Formula & Symmetry & Functional & Result \\
\hline
trigonal KCoTc$_{2}$O$_{8}$ & No. 147 & r2SCAN+U & average net Bader charge per K atom 0.89 e; average net Bader charge per Co atom 1.48 e; average net Bader charge per Tc atom 2.50 e; average net Bader charge per O atom -0.92 e \\
monoclinic CaMg$_{3}$Zn & No. 11 & DFT (r2SCAN) & Zn 3d orbital occupancy per atom 10; DOS-weighted average of E − E$_{F}$ over occupied Zn 3d states -7.47 eV \\
monoclinic ordered Rb0.5K1.5AgBi & Pm & r2SCAN+rVV10 & heat of formation -0.39 eV atom⁻¹ \\
Zr3Co2PtAl3 & P-62m & DFT (r2SCAN) & bulk resistivity times mean free path along the axis where the product is largest 43.0 ×10⁻¹⁶ Ω m² \\
tetragonal CaTiAs & No. 129 & DFT (r2SCAN) & average Bader volume per Ca atom 14.5 Å^3; average Bader volume per Ti atom 15.0 Å^3; average Bader volume per As atom 33.8 Å^3 \\
Ca3IrAg & Fmmm & DFT (r2SCAN) & imaginary dielectric function ε$_{2}$ (interband only) at 0.5 eV 50; imaginary dielectric function ε$_{2}$ (interband only) at 0.75 eV 34; imaginary dielectric function ε$_{2}$ (interband only) at 1 eV 28; imaginary dielectric function ε$_{2}$ (interband only) at 1.25 eV 28; imaginary dielectric function ε$_{2}$ (interband only) at 1.5 eV 19; imaginary dielectric function ε$_{2}$ (interband only) at 2 eV 11 \\
orthorhombic Y$_{3}$ThP$_{4}$ & No. 65 & DFT (r2SCAN) & principal EFG component V$_{zz}$ at the Th site 2.45 ×10²¹ V/m²; asymmetry parameter η of the Th EFG tensor 0.54; magnitude of the Th quadrupole coupling constant 184 MHz; maximum thorium nuclear quadrupole resonance (NQR) frequency 52.6 MHz \\
monoclinic Hf$_{2}$(PO$_{4}$)$_{2}$(SO$_{4}$) & No. 9 & DFT (r2SCAN) & average Bader volume per Hf atom 10.0 Å^3; average Bader volume per P atom 2.7 Å^3; average Bader volume per S atom 3.4 Å^3; average Bader volume per O atom 16.9 Å^3 \\
monoclinic K$_{3}$Y$_{2}$NpTe$_{6}$ & No. 12 & r2SCAN+rVV10 & principal EFG component V$_{zz}$ at the Y site -0.088 ×10²¹ V/m²; asymmetry parameter η of the Y EFG tensor 0.55 \\
monoclinic Sr$_{2}$Mg$_{3}$Ir$_{2}$ & No. 12 & DFT (r2SCAN) & atomic volume 23.7 Å³/atom \\
La6Sb3P2Te & C2/m & r2SCAN+rVV10 & rigidity modulus 37.6 GPa; elastic modulus 94.3 GPa; Poisson's ratio 0.26; D$_{calc}$ 5.99 g cm⁻³; modulus of hydrostatic compression 64.4 GPa; universal elastic anisotropy (A$_{U}$) 1.3 \\
tetragonal Ni$_{2}$RhCu & No. 139 & DFT (r2SCAN) & computed energy band gap 0.00 eV \\
orthorhombic Li$_{2}$B$_{2}$S$_{5}$ & No. 63 & DFT (r2SCAN) & rigidity modulus 9.4 GPa; elastic modulus 24.5 GPa; Poisson's ratio 0.30; D$_{calc}$ 1.82 g cm⁻³; modulus of hydrostatic compression 19.5 GPa; universal elastic anisotropy (A$_{U}$) 0.89 \\
tetragonal TaW$_{6}$Mo & No. 123 & DFT (r2SCAN) & single-crystal elastic constant C11 484 GPa; single-crystal elastic constant C12 224 GPa; single-crystal elastic constant C13 191 GPa; single-crystal elastic constant C33 516 GPa; single-crystal elastic constant C44 131 GPa; single-crystal elastic constant C66 165 GPa \\
cubic ordered Hf$_{0.5}$Zr$_{0.5}$Ru & No. 225 & DFT (r2SCAN) & imaginary dielectric function ε$_{2}$ (interband only) at 0.5 eV 22; imaginary dielectric function ε$_{2}$ (interband only) at 0.75 eV 38; imaginary dielectric function ε$_{2}$ (interband only) at 1 eV 26; imaginary dielectric function ε$_{2}$ (interband only) at 1.25 eV 24; imaginary dielectric function ε$_{2}$ (interband only) at 1.5 eV 22; imaginary dielectric function ε$_{2}$ (interband only) at 2 eV 23 \\
Ba3U2PuO9 & C2/m & r2SCAN+U & average net Bader charge per Ba atom 1.58 e; average net Bader charge per U atom 2.63 e; average net Bader charge per Pu atom 2.08 e; average net Bader charge per O atom -1.34 e \\